Computed values

PBE0@PBE predicts that MgZn5O6 in #157 (biaxial ε∥ = +1%, (10-10) plane) has a calculated band gap of 3.5 eV.